compound; space group; theory; remark; calculated bandgap energy [eV]; experimental value
Se4 Tl3 V1; I-43m, No. 217; HSE06; -; 2.38; -
Ac1 N1 Pb1; C2/m, No. 12; r2SCAN+rVV10; -; 0.00; -
NiMnS2; P63mc; HSE06; -; 1.91; -
Na3VO4; P21/m; r2SCAN; -; 4.15; -
zirconium monosilicide (ZrSi); Pnma, No. 62; PBEsol; -; 0.00; ZrSi (phase not stated): band gap = 0 eV (metallic, no gap)
lead zinc tungstate (Pb₂ZnWO₆); Imm2, No. 44; r2SCANh; -; 3.78; -
Cl6 Cs2 In1 Y1; Fm-3m, No. 225; r2SCAN; -; 3.56; -
Ag1 Se1 Tl1; Pnma, No. 62; DD-r2SCANH with spin-orbit coupling; -; 1.02; -
Fe1 Fr1 O6 Pb2; Pm, No. 6; r2SCAN+U; -; 1.49; -
Cl1 Er1 H2 O2; P2₁/m, No. 11; vdW-DF-cx; 4f levels left out; 4.67; -
Be1 Ce2 Co3; R-3m, No. 166; PBE; -; 0.00; -
MgZrNb2N4; Pmma; r2SCAN; -; 0.00; -
Pt3 Sb4 U3; I-43d, No. 220; PBE; -; 0.00; -
Gd1 Ge1 Li1 Pd1; F-43m, No. 216; PBE; -; 0.31; -
As1 Au1 K2; Cmcm, No. 63; HSE06; -; 1.53; -
Bi1 In2 Te2; R-3m, No. 166; HSE06; -; 0.25; -